At the DFT-r2SCAN level, Ru6Ti5W [Immm] shows an imaginary dielectric function ε2 (interband only) at 3 eV of 30 and an imaginary dielectric function ε2 (interband only) at 5 eV of 15.